Simulation summary

Q: What does r2SCAN meta-GGA give for an O atom (neighbours Zn at 1.94 Å (which has 4 O), In at 2.07 Å (6 O), In at 2.18 Å (6 O), In at 2.34 Å (6 O); 3.59 Å from the defect) at an O vacancy (charge +2; the missing O was bonded to 2 Ga and 1 Zn; nearest metals Zn at 1.9 Å, Ga at 2.1 Å, Ga at 2.7 Å, In at 3.6 Å and Ga at 3.8 Å) in amorphous-phase InGaZnO<sub>4</sub> (remark: such values missed their lab check; a learned potential made the glass; includes a lasting rearrangement of the glass)?
A: The quadrupole coupling C_Q of ¹⁷O is -2.42 MHz and the field-gradient asymmetry η is 0.31.